When a C atom (in C5H7O2; bonded to O and 2 C; one of 2 alike) of reacted acetylacetone (enol) (split into C5H7O2 (on Mo) and H (on Mo)) on O-covered Mo(110) (0.50 ML, threefold sites, 2×1) (surface concentration Γ = 0.89 nm⁻²) is calculated with PBEsol ΔSCF on r²SCAN+rVV10 geometries (remark: not checked against measurements; other products may be lower), the core-level C 1s binding-energy shift (relative to C bonded to O and 2 C in gaseous Hacac, 1.25, 1.43 and 1.50 Å from its heavy neighbours, after adding the adsorbate-free surface's work function) is -2.22 eV.

When a C atom (in CH3Al; bonded to 3 H and Al) of reacted AlMe2Cl (split into CH3Al (on N), CH3 (on Si) and Cl (on Si)) on bare β-Si3N4(10-10) (coverage 0.76 per nm²) is calculated with r²SCAN ΔSCF on r²SCAN+rVV10 geometries (remark: not checked against measurements; other products may be lower), the ΔE$_B$(C 1s) relative to gaseous Me2AlCl (reference C bound to 3 H and Al) is -0.33 eV, the initial-state part of the C 1s shift (relative to C bonded to 3 H and Al in gaseous AlMe2Cl) is 0.68 eV and the final-state (screening) part of the C 1s shift (relative to C bonded to 3 H and Al in gaseous AlMe2Cl) is -1.01 eV.

We ran r²SCAN ΔSCF on r²SCAN+rVV10 geometries on a C atom (in C4HF5; bonded to 2 F and C, and to N of the surface) of reacted hexafluorobutadiene (split into C4HF5 (with H from the slab, on N) and F (with no bond to the surface)) on AlN(0001) with 75% NH$_2$ and 25% NH$_3$ on the top-layer Al sites (surface concentration Γ = 1.00 nm⁻²) (remark: not checked against measurements; the slab has an unscreened polarization field; other products may be lower) and found that its C 1s binding energy minus that of C bonded to 2 F and C in gaseous C$_4$F$_6$ is -2.27 eV, its initial-state C 1s binding energy shift with respect to C bound to 2 F and another C in gaseous C$_4$F$_6$ is -1.19 eV and its C 1s final-state shift vs. C with 2 F and one C as nearest neighbors in C$_4$F$_6$ vapor is -1.08 eV.

We ran RPBE ΔSCF on r²SCAN+rVV10 geometries on a C atom (bonded to 2 H, O and C; one of 4 alike) of intact adsorbed Si(OEt)4 on clean RuAl(110) (surface concentration Γ = 1.00 nm⁻²) (remark: not checked against measurements; at best metastable, as a reacted form is lower) and found that its core-level C 1s binding-energy shift (relative to C bonded to 2 H, O and C in gaseous Si(OEt)4, after adding the adsorbate-free surface's work function) is -1.22 eV.

When a C atom (bonded to H, C and S; C-C 1.36 Å, C-S 1.71 Å) of intact adsorbed thiophene on bare, unpassivated (0001) surface of the α polymorph of Al$_2$O$_3$ (surface concentration Γ = 0.73 nm⁻²) is calculated with PBEsol ΔSCF on r²SCAN+rVV10 geometries (remark: not checked against measurements), the core-level C 1s binding-energy shift (relative to C bonded to H, C and S in gaseous thiophene) is -0.01 eV.

When a C atom (in C14H17Ru; bonded to 2 H and C, and to 2 Ru of the surface) of the adsorbed product of the step Ru(EtCp)2 → C14H17Ru* + H* (Ru(EtCp)2 dissociates at a C-H bond of an ethyl's CH3) on Ru(0001) (clean surface) (surface concentration Γ = 0.99 nm⁻²) is calculated with r²SCAN ΔSCF on r²SCAN+rVV10 geometries (remark: not checked against measurements; the product may have lower forms), the C 1s binding energy shift relative to C bonded to H, 2 C and Ru in gas-phase Ru(EtCp)2 (1.43, 1.43 and 2.18 Å from its heavy neighbors), with the adsorbate-free surface's work function added is -0.47 eV, the initial-state part of the C 1s shift (relative to C bonded to H, 2 C and Ru in gaseous Ru(EtCp)2, 1.43, 1.43 and 2.18 Å from its heavy neighbours, after adding the adsorbate-free surface's work function) is 2.05 eV and the final-state (screening) part of the C 1s shift (relative to C bonded to H, 2 C and Ru in gaseous Ru(EtCp)2, 1.43, 1.43 and 2.18 Å from its heavy neighbours, after adding the adsorbate-free surface's work function) is -2.52 eV.

When a C atom (in C5H3F6O2; bonded to H and 2 C) of reacted hexafluoroacetylacetone (enol) (turned into C5H3F6O2 (with H from the slab, on Si)) on Si$_{0.5}$Ge$_{0.5}$(100)-(2×1):H with one H per dimer atom (surface concentration Γ = 0.82 nm⁻²) is calculated with PBEsol ΔSCF on r²SCAN+rVV10 geometries (remark: not checked against measurements; one random arrangement of the alloy; other products may be lower), the C 1s binding energy shift vs. C bound to H and 2 C in gaseous hexafluoroacetylacetone is -2.32 eV.

When a C atom (in C3H10NSi; bonded to 3 H and Si; one of 3 alike) of reacted SiMe3(NHSiMe3) (split into C3H9Si (on O) and C3H10NSi (on Zr)) on clean monoclinic ZrO$_2$(-111) surface (surface concentration Γ = 0.75 nm⁻²) is calculated with PBEsol ΔSCF on r²SCAN+rVV10 geometries (remark: not checked against measurements; other products may be lower), the core-level C 1s binding-energy shift (relative to C bonded to 3 H and Si in gaseous SiMe3(NHSiMe3)) is -0.41 eV.

We ran PBEsol ΔSCF on r²SCAN+rVV10 geometries on a C atom (in C4H10AlO; bonded to 3 H and C; one of 2 alike) of the adsorbed product of the step Si-H* + AlMe2(OiPr) → Si-AlMe(OiPr)* + CH4 on H/Si(100)-(2×1) (1 ML, one H per dimer atom) (surface concentration Γ = 0.85 nm⁻²) (remark: not checked against measurements; the product may have lower forms) and found that its C 1s XPS chemical shift vs. C bonded to 3 H and one C in gaseous Me2Al(OiPr) is -1.02 eV.

We ran r²SCAN ΔSCF on r²SCAN+rVV10 geometries on a C atom (in a molecule with no bond to the surface; bonded to H, O and C) of intact adsorbed butanal on OH-terminated amorphous SiO$_2$ (4.1 OH nm⁻²) (surface concentration Γ = 0.69 nm⁻²) (remark: not checked against measurements; one small patch, and a learned potential made the glass; the surface is metastable, as it has a lower form; at best metastable, as a reacted form is lower; less sure, as electrons probably drifted into a level that the hole pulls down) and found that its core-level C 1s binding-energy shift (relative to C bonded to H, O and C in gaseous butanal) is 0.21 eV and its final-state (screening) part of the C 1s shift (relative to C bonded to H, O and C in gaseous butanal) is -1.02 eV.

We ran r²SCAN ΔSCF on r²SCAN+rVV10 geometries on a C atom (bonded to 3 H and N; one of 3 alike) of intact adsorbed NMe3 on Cu(111) (clean surface) (surface concentration Γ = 1.14 nm⁻²) (remark: not checked against measurements) and found that its core-level C 1s binding-energy shift (relative to C bonded to 3 H and N in gaseous NMe3, after adding the adsorbate-free surface's work function) is -0.72 eV, its initial-state part of the C 1s shift (relative to C bonded to 3 H and N in gaseous NMe3, after adding the adsorbate-free surface's work function) is 1.56 eV and its final-state (screening) part of the C 1s shift (relative to C bonded to 3 H and N in gaseous NMe3, after adding the adsorbate-free surface's work function) is -2.28 eV.

We ran PBEsol ΔSCF on r²SCAN+rVV10 geometries on a C atom (bonded to 3 H and C; one of 2 alike) of intact adsorbed AlMe2(OiPr) on clean NiAl(110) (surface concentration Γ = 1.08 nm⁻²) (remark: not checked against measurements) and found that its core-level C 1s binding-energy shift (relative to C bonded to 3 H and C in gaseous AlMe2(OiPr), after adding the adsorbate-free surface's work function) is -0.96 eV.

We ran PBEsol ΔSCF on r²SCAN geometries on Mo on Si's site in 4H-SiC in P63mc (4H polytype, charge +2, on the Si site with 4 C at 1.89 to 1.90 Å, atom: C with 3 Si at 1.93 to 1.94 Å and 1 Mo at 1.94 Å, 1.9 Å from the defect) (remark: such values missed their lab check) and found that its C 1s XPS chemical shift vs. the equivalent site in the defect-free crystal is 1.22 eV and its C 1s core-level binding energy shift relative to the average over C sites in the perfect crystal is 1.20 eV.

When a C atom (bonded to O and Mo, and to Co of the surface) of intact adsorbed Mo(CO)6 on CoSi$_2$(111) (bare, Si-Co-Si termination) (surface concentration Γ = 0.91 nm⁻²) is calculated with RPBE ΔSCF on r²SCAN+rVV10 geometries (remark: not checked against measurements; at best metastable, as a reacted form is lower), the chemical shift ΔE$_b$ of the C 1s photoelectron line after adding the work function of the surface without adsorbates, taking C attached to O and Mo in gas-phase Mo hexacarbonyl as zero is -2.93 eV.

We ran PBEsol ΔSCF on r²SCAN+rVV10 geometries on a C atom (bonded to 3 H and S) of intact adsorbed MeSH on clean TiN(100) (surface concentration Γ = 0.86 nm⁻²) (remark: not checked against measurements) and found that its core-level C 1s binding-energy shift (relative to C bonded to 3 H and S in gaseous MeSH, after adding the adsorbate-free surface's work function) is -2.42 eV.

We ran HSE06 ΔSCF on r²SCAN+rVV10 geometries on a C atom (in C13H17HfO; bonded to 3 H and C; one of 2 alike) of the adsorbed product of the step O-H* + Hf(MeCp)2Me(OMe) → O-Hf(MeCp)2(OMe)* + CH4 on hydroxylated monoclinic HfO2(-111), with 2.3 terminal OH and 2.3 bridging OH per nm² (coverage 0.76 per nm²) (remark: not checked against measurements; the product may have lower forms) and found that its core-level C 1s binding-energy shift (relative to C bonded to 3 H and C in gaseous Hf(MeCp)2Me(OMe)) is -0.16 eV.

When a C atom (in CH3Al; bonded to 3 H and Al) of the adsorbed product of the step O-H* + O-AlMe2* → (O)2AlMe* + CH4 (earlier: AlMe3 monomer binds at O-H and loses Me as CH4) on OH-terminated amorphous InGaZnO$_4$ (6.9 OH nm⁻²) (surface concentration Γ = 0.86 nm⁻²) is calculated with r²SCAN ΔSCF on r²SCAN+rVV10 geometries (remark: not checked against measurements; one small patch, and a learned potential made the glass; the surface is metastable, as it has a lower form; the product may have lower forms), the ΔE$_B$(C 1s) relative to gaseous Me3Al (reference C bound to 3 H and Al) is -1.59 eV, the initial-state contribution to the C 1s core-level shift relative to C bonded to 3 H and Al in gas-phase AlMe3 is -0.57 eV and the final-state (screening) part of the C 1s shift (relative to C bonded to 3 H and Al in gaseous AlMe3) is -1.02 eV.

We ran HSE06 ΔSCF on r²SCAN+rVV10 geometries on a C atom (in C2H4O; bonded to H, O and C, and to N of the surface) of reacted MeCHO (turned into C2H6NO (with NH2 from the slab, on Si)) on amorphous Si2N2O with 1.7 NH2, 3.4 OH and 3.4 NH per nm² (coverage 0.85 per nm²) (remark: not checked against measurements; one small patch, and a learned potential made the glass; the surface is metastable, as it has a lower form; other products may be lower) and found that its core-level C 1s binding-energy shift (relative to C bonded to H, O and C in gaseous MeCHO) is -1.55 eV.

We ran PBEsol ΔSCF on HSE06 geometries on a C atom (bonded to 1 N at 1.54 Å and 3 Si at 1.90 to 1.94 Å; bonded to the added N; 3.7 Å into the 4H-SiC from the interface at the Si face (0001) of 4H-SiC) at a C vacancy with 3 N in place of 3 Si beside it (charge -3; 3.8 Å into the 4H-SiC from the interface at the Si face (0001) of 4H-SiC) in a stack of SiO2 on the polar faces of 4H-SiC (remark: atoms' shifts narrowly missed their lab check; one small model of the interface; includes a wider rearrangement of the stack; atoms move off their sites) and found that its ΔE$_B$(C 1s) relative to the same atom in the defect-free system is 0.38 eV, its initial-state C 1s binding energy shift relative to the same atom in the defect-free structure is 0.43 eV and its final-state contribution to the C 1s core-level shift relative to the same atom without the defect is -0.05 eV.